Simulation summary

Within PBE+D3, monoclinic ordered In0.5Ga0.25Al0.25P in Pm, #6 (remark: doubtful: it includes the strain energy of another functional's geometry) is found to have an energy of formation of -0.70 eV/atom.

Within GGA-PBE, monoclinic As2Co3Dy in C2/m, #12 is found to have an energy of formation of -0.62 eV/atom.

In6Se7 in P21/m was studied in PET-OMAD-S (machine-learned potential), where its energy of formation equals -0.47 eV/atom.

Within SevenNet-0 (machine-learned potential), tetragonal Br4FNa5 in I4/mmm, #139 is found to have an energy of formation of -1.76 eV/atom.

Within r²SCAN, trigonal ordered ZnS0.5Se0.5 in P3m1, #156 (remark: doubtful: it includes the strain energy of another functional's geometry) is found to have an energy of formation of -0.91 eV/atom.

monoclinic FeTaTe4 in P2/m, #10 was studied in DFT-LDA (remark: doubtful: it includes the strain energy of another functional's geometry), where its energy of formation equals -0.07 eV/atom.

cubic Ca2O6PbZr in Fm-3m, #225 was studied in GGA-PBEsol, where its energy of formation equals -2.39 eV/atom.

trigonal Co5Fe2Pt3 in P3m1, #156 was studied in r²SCAN (remark: doubtful: it includes the strain energy of another functional's geometry), where its energy of formation equals 0.05 eV/atom.

hexagonal ordered InSe0.5S0.5 in P-6m2, #187 was studied in PBE+D3(BJ), where its energy of formation equals -0.54 eV/atom.

A 2D sheet of HfSnTe8Zr2 was studied in AM05, where its energy of formation equals -0.63 eV/atom.

OsPAs in Pmn21 was studied in r²SCAN+D3(BJ)+SOC (remark: doubtful: it includes the strain energy of another functional's geometry), where its energy of formation equals -0.45 eV/atom.

Within BLYP, hexagonal Co6MoNb in P-6m2, #187 (remark: doubtful: it includes the strain energy of another functional's geometry) is found to have an energy of formation of -0.11 eV/atom.

tetragonal tungsten(IV) sulfide (WS2) in P4_2/mnm, #136 was studied in GGA-PBEsol, where its energy of formation equals -0.47 eV/atom. Experimentally, WS2 (hexagonal, P63/mmc) has a formation enthalpy of -259.4 kJ/mol, or -0.8962 eV/atom (298 K).

hexagonal Sc2V in P-6m2, #187 was studied in GGA-PBEsol, where its energy of formation equals 0.26 eV/atom.

trigonal ordered WS1.5Se0.5 in P-3m1, #164 was studied in PBE+D3(BJ), where its energy of formation equals -0.84 eV/atom.

rhombohedral ordered In0.8Ga0.2P in R3m, #160 was studied in GGA-PBEsol, where its energy of formation equals -0.23 eV/atom.

Within GGA-PBE, rhombohedral ordered LiTa0.5Nb0.5O3 in R-3, #148 (remark: doubtful: it includes the strain energy of another functional's geometry) is found to have an energy of formation of -2.65 eV/atom.

monoclinic GeO6Ti2 in C2, #5 was studied in WC (remark: doubtful: it includes the strain energy of another functional's geometry), where its energy of formation equals -2.52 eV/atom.

Within PET-OMAD-S (machine-learned potential), InAl3Sb4 in Pmm2 is found to have an energy of formation of -0.10 eV/atom.

rhombohedral BaC2CdO6 in R-3m, #166 was studied in GGA-PBEsol, where its energy of formation equals -1.85 eV/atom.

tetragonal Ag2La2O10Zr3 in I4/mmm, #139 was studied in MACE-MPA-0+D3(BJ) (machine-learned potential), where its energy of formation equals -2.88 eV/atom.

Within GGA-PBE, rhombohedral InN2Y in R-3m, #166 is found to have an energy of formation of -0.72 eV/atom.

Within GGA-PBE, Ca3Co13B2 in P6/mmm is found to have an energy of formation of -0.03 eV/atom.

Within SevenNet-0 (machine-learned potential), orthorhombic B3Cr2W in Cmcm, #63 is found to have an energy of formation of -0.56 eV/atom.

MgInAlO4 in Imma was studied in SevenNet-0+D3(BJ) (machine-learned potential), where its energy of formation equals -2.47 eV/atom.

Within GGA-PBE, orthorhombic Mn2Ni3Pt3 in Pmmm, #47 (remark: doubtful: it includes the strain energy of another functional's geometry) is found to have an energy of formation of -0.26 eV/atom.

Within DFT-LDA, a 2D sheet of ordered Hf0.5Zr0.5S1.5Se0.5 is found to have an energy of formation of -1.57 eV/atom.

CuZnO2 in P3m1 was studied in revPBE, where its energy of formation equals -0.85 eV/atom.

hexagonal Mo3ReS8 in P-6m2, #187 was studied in DFT-LDA (remark: doubtful: it includes the strain energy of another functional's geometry), where its energy of formation equals -1.02 eV/atom.

Within GGA-PBE, GaAl2N3 in Cm (Cm order with 39% unlike pairs) (remark: doubtful: it includes the strain energy of another functional's geometry) is found to have an energy of formation of -1.01 eV/atom.

tetragonal AgLiMnS2 in I-4m2, #119 was studied in PET-OMat-S (machine-learned potential) (remark: not the ground state), where its energy of formation equals -0.42 eV/atom.

Within PET-OMAD-S (machine-learned potential), hexagonal molybdenum diboride (MoB2) in P6_3/mmc, #194 is found to have an energy of formation of -0.42 eV/atom. Measurements on MoB2 (phase not stated) find a formation enthalpy of -23 kcal/mol (298 K).